Simulation summary

Within r2SCAN, MnAl2 [P4/nmm] is found to have a net magnetization of 0.00 μB/atom.